Simulation summary

formula & method & μ_Cr (excl. 4f moments) [μ_B] \\
\hline
DyCrO4 zircon & DFT (r2SCAN) & 0.77 \\